Simulation summary

BaSr2HfSn2O9 (P3m1) by MACE-MPA-0 (machine-learned potential) => formation energy -2.74 eV atom⁻¹
K3MgZnBiO6 (C2) by HSE06 => formation energy -1.51 eV atom⁻¹
Ga2SeTe2 (Cc) by r²SCAN+SOC (remark: doubtful: it includes the strain energy of another functional's geometry) => formation energy -0.49 eV atom⁻¹
Ge2SO3 (Cm) by LDA (remark: doubtful: it includes the strain energy of another functional's geometry) => formation energy -1.39 eV atom⁻¹
La-Au-Al compound LaAuAl5 (P4/mmm) by LDA => formation energy -0.36 eV atom⁻¹
La3NOS2 (C2/m) by N12 (remark: doubtful: it includes the strain energy of another functional's geometry) => formation energy -2.29 eV atom⁻¹
TaWCN (Pmm2) by RPA@r²SCAN => formation energy -0.71 eV atom⁻¹
Mg-Ti-Ir compound MgTi2Ir3 (P4/mmm) by LAK (remark: doubtful: it includes the strain energy of another functional's geometry) => formation energy -0.93 eV atom⁻¹